Calculated properties

Crystal  Symmetry  Theory  Remark  Net magnetic moment [μB per atom]
In31NbSb32  #215  r2SCAN+rVV10  -  0.00
CdCu2SSe3Sn  #8  r²SCAN  -  0.00
CuNi9O10  #2  r2SCAN+U  the magnetic order is undecided  0.05
Mn5Si3  #193  GGA-PBEsol  the magnetic order is undecided  0.00
β-cobalt(II) pyrophosphate  -  r²SCAN  -  0.00
PbTb2Te  #166  r²SCAN  4f moments left out  0.00
PdRh2Se4  Fd-3m  r²SCAN  -  0.00
Ca12Fe8O48Si3SnZr8  #82  r2SCAN+U  -  0.00
La7N16O8ScTa8  #1  HSE  -  0.00
Ti2P  P-62m  r²SCAN  -  0.00
Hf2NSnZr  #63  r²SCAN  -  0.00
Pb3CrO6  Cmc21  r²SCAN  -  0.00
SrCa(O2)2  C2/m  r²SCAN  -  0.00
orthorhombic calcium zirconium oxide  -  r2SCANh  -  0.00
B2Co5Sc2Ta  #127  revTPSS  -  0.00
BaMg2Sb2  #164  r²SCAN  -  0.00
CaPt6Ga4  P-6m2  r²SCAN  -  0.00
delafossite CuLaO2  -  HSE  -  0.00
face-centered cubic metallic lead  -  r2SCAN+rVV10  -  0.00
B2Hf3Ir5  #127  GGA-PBEsol  -  0.00
Mg16Hf7TcO32  C2/m  r²SCAN  the magnetic order is undecided  0.05
IInS4Sb2  #12  r2SCAN+rVV10  -  0.00
EuGe2-type calcium disilicide  -  r²SCAN  -  0.00
PZT 20/80  #35  HSE  -  0.00